With r2SCAN+U, we obtain for FeGaIrO6 in P-31c a field gradient Vzz (Fe) of -0.56 ×10²¹ V/m², a field gradient's asymmetry (Fe) of 0.29, a field gradient Vzz (Ga) of -1.88 ×10²¹ V/m², a field gradient's asymmetry (Ga) of 0.76, a quadrupole coupling size (Ga) of 7.76 MHz and a highest NQR line (Ga) of 4.24 MHz.
With r2SCAN+rVV10, we obtain for CrTi3Te8 in R-3m a quadrupole coupling size (Ti) of 16.7 MHz and a highest NQR line (Ti) of 3.59 MHz.
Calculations on Ba7Ir6O19 in C2/m with DFT-r2SCAN yield an elastic constant (C11) of 220 GPa, an elastic constant (C12) of 81.1 GPa, an elastic constant (C13) of 79.2 GPa, an elastic constant (C22) of 181 GPa, an elastic constant (C23) of 66.4 GPa and an elastic constant (C33) of 177 GPa.
With r2SCAN + spin-orbit coupling, we obtain for K3IrCl6 in P21/c a valence spin splitting of 0.00 meV, a valence spin splitting coefficient α of 0.00 eV Å, a conduction spin splitting of 0.00 meV and a conduction spin splitting coefficient α of 0.00 eV Å.
Calculations on CsCr3F9 in P6/mmm with r2SCAN+U yield a width of hyperbolic range of 1.85 eV and a mean interband ε2 from 800 to 2500 nm of 1.2.
With DFT-r2SCAN, we obtain for SrCaCuGa in Amm2 (remark: metallic, and in good metals electrons carry most of the heat) an electronic thermal conductivity by Wiedemann Franz at 300 K of 22 W/(m K), a bulk over shear modulus of 2.44, a longitudinal sound speed of 3.74 km/s, a transverse sound speed of 1.93 km/s, a mean sound speed of 2.16 km/s, a Debye temperature of 213 K and a minimum lattice thermal conductivity of 0.46 W/(m K).
Calculations on CaLaGa in P63/mmc with DFT-r2SCAN yield an electrons per atom (filled shells, Ga 4p) of 2.6 and a band centre from the Fermi level (filled shells, Ga 4p) of -1.19 eV.
With r2SCAN+rVV10, we obtain for ordered MgI0.5Br1.5 in P-3m1 an electrons per atom (filled shells, I 5p) of 5.6, a band centre from the valence band top (filled shells, I 5p) of -0.90 eV, an electrons per atom (filled shells, Br 4p) of 5.7 and a band centre from the valence band top (filled shells, Br 4p) of -1.79 eV.
With DFT-r2SCAN, we obtain for ScMgPd in I4mm a mean Bader basin volume (Sc) of 12.9 Å³, a mean Bader basin volume (Mg) of 8.5 Å³ and a mean Bader basin volume (Pd) of 35.5 Å³.
Calculations on the 119Sn Mössbauer spectrum of C8H24MnN2Se10Sn4 in I-4 with r2SCAN+rVV10 yield an isomer shift against CaSnO3 or SnO2 (Sn) of 1.55 mm/s, a quadrupole splitting (Sn) of 0.61 mm/s, a field gradient Vzz (Sn) of -7.24 ×10²¹ V/m² and a field gradient's asymmetry (Sn) of 0.31.
With r2SCAN+rVV10, we obtain for K8PbTe6 in I-42m a nearest neighbours (Te–Te) of 3.10 Å, a nearest neighbours (Pb–Te) of 3.19 Å and a nearest neighbours (K–Te) of 3.54 Å.
With DFT-r2SCAN, we obtain for GdCuO3 in Pnma a distance to the next valence band of its spin of 0.00 eV.